| crystal | symmetry | case | functional | remark | result |
|---|---|---|---|---|---|
| HfTi3O8 | Cmmm | +4.5% biaxial strain in the (010) plane | DFT (PBE) | doubtful | electron effective mass 1.20 mₑ |
| CsSnCl₂Br perovskite | P4/mmm | +3% biaxial (001) strain at constant perpendicular cell length | DFT (PBEsol) | - | average in-plane stress (tensile positive) 1.671 GPa |